{"formula": "Cu on the W site at the (114)[1-10] symmetric tilt grain boundary in C11b WSi2", "case": "W substitutional site, 2.5 Å off the boundary plane, 1 solute/0.82 nm²", "xc": "DFT-r2SCAN", "remark": "not checked against measurements", "E_seg vs. substitutional solute in bulk WSi2 (E_seg < 0: segregation favored) [eV]": -0.68}
{"formula": "Cl substituting for W at the coincidence interface of tetragonal WSi2(110) with Si-terminated 3C-SiC(111)", "case": "most open W site substituted (one solute per 0.71 nm²), 4:9 commensurate cells, misorientation 0.2°, SiC strains -1.7% and -2.5%", "xc": "DFT-r2SCAN", "remark": "not checked against measurements; an idealized interface, with no sites tried inside the SiC; the solute relaxes over 1 Å off that site", "E_seg vs. substitutional solute in bulk WSi2 (E_seg < 0: segregation favored) [eV]": -4.03}
{"formula": "S substituting for Si at the coincidence interface of tetragonal WSi2(110) with Ta-terminated WC-type TaN(0001)", "case": "one solute atom per 0.71 nm², matched at 4:9 surface cells, rotated by 0.2°, TaN strained by 3.1% and 2.3%", "xc": "DFT-PBEsol", "remark": "not checked against measurements; an idealized interface, with no sites tried inside the TaN", "solute binding energy at the most stable site relative to a substitutional site in bulk WSi2, negative if bound [eV]": -1.22}
{"formula": "Al substituting for W at the coincidence interface of tetragonal WSi2(110) with Ti-terminated TiN(111)", "case": "most open W site substituted (one solute per 0.71 nm²), 4:9 commensurate cells, misorientation 0.2°, TiN strains 1.2% and 0.4%", "xc": "DFT-r2SCAN", "remark": "not checked against measurements; an idealized interface, with no sites tried inside the TiN", "E_seg vs. substitutional solute in bulk WSi2 (E_seg < 0: segregation favored) [eV]": -2.48}